Computed values

SbTaO4 (space group I-4m2) was studied in r2SCAN, where its direction-averaged hole mass mh (harmonic mean) equals 0.590 m0.
Within PBEsol, a sheet of Al4Se3S (remark: doubtful) is found to have a direction-averaged hole mass mh (harmonic mean) of 2.597 m0.
Within LAK, the aluminum gallium phosphide AlGa3P4 (space group R3m) is found to have a direction-averaged hole mass mh (harmonic mean) of 0.287 m0.
Within SCAN, CdSc2S4 (space group I-4) (on the lattice of CdAl2S4) is found to have a direction-averaged hole mass mh (harmonic mean) of 1.963 m0.
Within r2SCAN, CuPt-ordered InAlP2 (space group R3m) is found to have a direction-averaged hole mass mh (harmonic mean) of 0.284 m0.
Within PBE, the scandium iron tantalum oxide ScFeTa2O8 (space group Imm2) (remark: doubtful) is found to have a direction-averaged hole mass mh (harmonic mean) of 1.025 m0.
Within LAK, SrHfSe3 (strontium hafnium selenide) (space group Pm-3m) is found to have a direction-averaged hole mass mh (harmonic mean) of 0.526 m0, a Hill-averaged shear modulus GH of 31.84 GPa, an aggregate Young's modulus Y (VRH) of 82.47 GPa, a single-crystal elastic constant C11 of 124.9 GPa and a single-crystal elastic constant C12 of 38.16 GPa.
Within PBE, ZrTiN2O (space group Cm) (at 10 GPa) is found to have a direction-averaged hole mass mh (harmonic mean) of 0.854 m0.
CdHgBe3Se5 (space group Imm2) (+2.4% uniaxial strain along [100]) was studied in PBE, where its direction-averaged hole mass mh (harmonic mean) equals 0.288 m0, its energy relative to the unstrained structure equals 2.985 meV atom⁻¹ and its uniaxial stress (+ tensile, − compressive) equals 1.802 GPa.
NaCuO (space group I4/mmm) was studied in PBEsol, where its direction-averaged hole mass mh (harmonic mean) equals 3.350 m0.
Within LDA, a freestanding sheet of BiCl3 (bismuth chloride) (uniaxially strained in-plane by -1.6%, normal to a shortest lattice vector) (remark: doubtful) is found to have a direction-averaged hole mass mh (harmonic mean) of 2.931 m0.
LaSb5O12 (space group R-3m) (+2.4% biaxial strain in the (0001) plane, other dimensions held) was studied in revPBE (remark: doubtful), where its direction-averaged hole mass mh (harmonic mean) equals 2.779 m0.